Computed values

[r²SCAN+rVV10] Ru5 cluster on Ru(0001), most stable configuration found, no reaction with the surface (remark: this method missed its lab check; a larger cell may hold a lower, longer shape): energy to remove one atom from the cluster as an isolated adatom = 0.95 eV
[r²SCAN+rVV10] Al_6 cluster on the clean Ta-terminated θ-TaN(0001) surface, most stable configuration found, no reaction with the surface (remark: this method missed its lab check; a larger cell may hold a lower, longer shape; the program warned about an electronic state; the slab's magnetism may be an artefact): energy to remove one atom from the cluster as an isolated adatom = 1.07 eV, E_frag (4 + 2 atoms, fragments adsorbed) = 1.89 eV